{"compound": "Mo", "space_group": "Im-3m", "system": "in biaxial tension in (110), equal strains in the plane, free along its normal", "method": "r²SCAN", "length of the most stretched Mo–Mo bond at 9.4% biaxial strain [Å]": 3.449, "length of the most stretched Mo–Mo bond at 10% biaxial strain [Å]": 3.467, "length of the most stretched Mo–Mo bond at 11% biaxial strain [Å]": 3.498, "length of the most stretched Mo–Mo bond at 12% biaxial strain [Å]": 3.530}